the study of doping limits (r²SCAN, against HSE06's band edges) predicts that orthorhombic SrCaMgP₂ (#36) has an upper limit of the Fermi level under n-type doping, measured down from the CBM of -0.386 eV and a p-type doping limit above the VBM of 0.09 eV.

the study of doping limits (r²SCAN, against HSE06's band edges) predicts that bixbyite indium(III) oxide has an upper limit of the Fermi level under n-type doping, measured down from the CBM of -2.19 eV and a p-type doping limit above the VBM of 0.94 eV.

the study of doping limits (r²SCAN, against HSE06's band edges) predicts that tetragonal Be₂GeSiN₄ (#82) has an upper limit of the Fermi level under n-type doping, measured down from the CBM of 1.28 eV and a p-type doping limit above the VBM of 1.38 eV.

the study of doping limits (r²SCAN, against HSE06's band edges) gives orthorhombic Ba₃ZnO₄ (#62) an upper limit of the Fermi level under n-type doping, measured down from the CBM of 1.83 eV.

the study of doping limits (r²SCAN, against HSE06's band edges) gives Mg2SnS4 (Pnma) an upper limit of the Fermi level under n-type doping, measured down from the CBM of 0.55 eV and a p-type doping limit above the VBM of 0.95 eV.

the study of doping limits (r²SCAN+rVV10, against HSE06's band edges) predicts that orthorhombic MgCd₂S₃ (#36) has an upper limit of the Fermi level under n-type doping, measured down from the CBM of -0.43 eV, a p-type doping limit above the VBM of 0.13 eV and a minimum of the electron and hole doping limits of -0.43 eV.

the study of doping limits (r²SCAN, against HSE06's band edges) predicts that tetragonal Al₂GeTe (#122) has an upper limit of the Fermi level under n-type doping, measured down from the CBM of 0.28 eV, a p-type doping limit above the VBM of 0.21 eV and a larger of the n-type and p-type doping limits of 0.28 eV.

the study of doping limits (r²SCAN+rVV10, against HSE06's band edges) gives tetragonal K₂MgSnTe₄ (#121) an upper limit of the Fermi level under n-type doping, measured down from the CBM of -0.21 eV, a p-type doping limit above the VBM of 0.24 eV and a larger of the n-type and p-type doping limits of 0.24 eV.

the study of doping limits (r²SCAN, against HSE06's band edges) gives CuCd2AlS4 (Cm) an upper limit of the Fermi level under n-type doping, measured down from the CBM of 0.87 eV, a p-type doping limit above the VBM of 0.16 eV and a minimum of the electron and hole doping limits of 0.16 eV.

the study of doping limits (r²SCAN, against HSE06's band edges) gives Y4Ga2O9 (P21/c) an upper limit of the Fermi level under n-type doping, measured down from the CBM of 1.13 eV and a p-type doping limit above the VBM of 1.28 eV.

the study of doping limits (r²SCAN+rVV10, against HSE06's band edges) gives orthorhombic K₂NaGaP₂ (#72) an upper limit of the Fermi level under n-type doping, measured down from the CBM of 0.36 eV, a p-type doping limit above the VBM of 0.07 eV and a minimum of the electron and hole doping limits of 0.07 eV.

the study of doping limits (r²SCAN+rVV10, against HSE06's band edges) gives orthorhombic PbIn₄Te₇ (#31) an upper limit of the Fermi level under n-type doping, measured down from the CBM of 0.53 eV.